PBEsol predicts that monoclinic In5Ga3Te8 (C2) has a length of lattice vector a of 11.60 Å, a unit-cell parameter b of 6.979 Å, a unit-cell edge length c of 11.70 Å, a density ρ of 6.326 g/cm^3, a mean nearest-neighbour distance of 2.812 Å and a β (conventional cell) of 90.30 deg.
PBEsol gives tetragonal SrMgNi4O8 (I-4m2) (ferromagnetic configuration) a length of lattice vector a of 5.485 Å, a unit-cell edge length c of 11.30 Å, a density ρ of 4.636 g/cm^3 and a mean nearest-neighbour distance of 1.891 Å.